First-principles data

Compound & System & Theory & Remark & Result \\
\hline
hydroxylated α-Al2O3(0001) termination with 15.3 μ-OH/nm² & surface O atom (bonded to H and 2 Al, and to Ta of the adsorbate; donating 2 H bonds to O; level with the adsorbate-free surface's top heavy atom; O-Al 1.88 to 2.02 Å, O-adsorbate Ta 2.30 Å) beside the adsorbed product of the step O-H* + TaCl5 → O-TaCl4* + HCl, areal coverage of 0.73 per square nanometer & r2SCAN+rVV10 & the product may have lower forms & bond length d(O-H) 0.98 angstrom; shortest donated H-bond distance d(H···O) 2.03 angstrom \\
aminated m-HfO2(001) (3.8 μ-NH2 nm⁻², 3.8 μ-OH nm⁻²) & surface O atom (bonded to H and 2 Hf, and to Hf of the adsorbate; donating an H bond to O; 0.9 Å below the adsorbate-free surface's top heavy atom) beside the adsorbed product of the step N-H* + HfCl4 → N-HfCl3* + HCl, areal coverage of 0.95 per square nanometer & r2SCAN+rVV10 & the surface is metastable, as it has a lower form; the product may have lower forms & bond length d(O-H) 0.97 angstrom; shortest O–Hf bond length 2.23 angstrom; maximum O–Hf bond length 2.24 angstrom; O–Hf(ads) bond length 2.35 angstrom; H···acceptor distance of the hydrogen bond donated to O 2.07 angstrom \\
SiO2 (amorphous, dried, strained and exposed Si, free OH: 1.4/nm²) & surface O atom (bonded to H and Si; donating an H bond to O; 0.8 Å below the adsorbate-free surface's top heavy atom) beside reacted HCOOH (split into CHO2 (on Si) and H (on O)), areal coverage of 0.69 per square nanometer & r2SCAN+rVV10 & one small patch, and a learned potential made the glass; the surface is metastable, as it has a lower form; other products may be lower & bond length d(O-H) 0.97 angstrom; bond length d(O-Si) 1.61 angstrom; H···acceptor distance of the hydrogen bond donated to O 2.03 angstrom \\
pristine RuAl(110) & O atom (bonded to H and C, and to Ru of the surface) of intact adsorbed HCOOH, areal coverage of 1.00 per square nanometer & r2SCAN+rVV10 & at best metastable, as a reacted form is lower & bond length d(O-H) 0.97 angstrom; bond length d(O-C) 1.43 angstrom; interatomic distance of the O-Ru bond (adsorbate to substrate) 2.23 angstrom; vertical distance above the highest heavy atom of the adsorbate-free surface 2.1 angstrom \\
bare TiN(100) & O atom (bonded to H and C, and to Ti of the surface; donating an H bond to O) of intact adsorbed hexafluoroacetylacetone (enol), coverage 0.86 per nm² & r2SCAN+rVV10 & at best metastable, as a reacted form is lower & bond length d(O-H) 0.98 angstrom; bond length d(O-C) 1.47 angstrom; interatomic distance of the O-Ti bond (adsorbate to substrate) 2.21 angstrom; H···acceptor distance of the hydrogen bond donated to O 1.91 angstrom; vertical distance above the highest heavy atom of the adsorbate-free surface 2.0 angstrom \\
hydroxylated wurtzite ZnO(0001), with 5.6 bridging OH per nm² & O atom (bonded to H and C, and to Zn of the surface; donating an H bond to O) of intact adsorbed acetic acid, coverage 0.92 per nm² & r2SCAN+rVV10 & the slab has an unscreened polarization field; at best metastable, as a reacted form is lower; a bond of the surface opens & bond length d(O-H) 0.99 angstrom; bond length d(O-C) 1.49 angstrom; interatomic distance of the O-Zn bond (adsorbate to substrate) 2.06 angstrom; H···acceptor distance of the hydrogen bond donated to O 1.75 angstrom; vertical distance above the highest heavy atom of the adsorbate-free surface 0.6 angstrom \\
Mo(110)-(2×1)-O (θ = 1/2, 3-fold hollow sites) & O atom (bonded to H and C, and to 2 Mo of the surface) of intact adsorbed EtOH, areal coverage of 0.89 per square nanometer & r2SCAN+rVV10 & - & bond length d(O-H) 0.97 angstrom; bond length d(O-C) 1.47 angstrom; minimum adsorbate–substrate bond length d(O–Mo) 2.37 angstrom; longest O–Mo(surf) bond length 2.38 angstrom; vertical distance above the highest heavy atom of the adsorbate-free surface 0.9 angstrom \\
p(2×2)-O/Ir(111) (0.25 ML, fcc hollow) & O atom (bonded to H and C, and to Ir of the surface; donating an H bond to O) of intact adsorbed EtOH, areal coverage of 0.98 per square nanometer & r2SCAN+rVV10 & - & bond length d(O-H) 0.97 angstrom; bond length d(O-C) 1.46 angstrom; interatomic distance of the O-Ir bond (adsorbate to substrate) 2.21 angstrom; H···acceptor distance of the hydrogen bond donated to O 2.06 angstrom; vertical distance above the highest heavy atom of the adsorbate-free surface 1.0 angstrom \\